First-principles data

Task: estimate the HSE06 hybrid DFT result for C5 Mo6 (C2/m).
Answer: near-Fermi-level density of states (DOS, window half-width ≈ 0.4 eV) 0.469 states/eV per atom